Simulation summary

r2SCAN predicts that V_O near the a-Al₂O₃/a-SiO₂ interface (interface 2, depth 2.1 Å into a-Al₂O₃, 3 aluminum neighbors) (remark: one site in one model; includes a wider rearrangement of the stack; not converged with the cell's size; a lower structure may be missing; the same calculation in HSE06 missed its lab check) has a thermodynamic transition level ε(+2/0) relative to the valence band maximum of amorphous Al₂O₃ of 2.27 eV.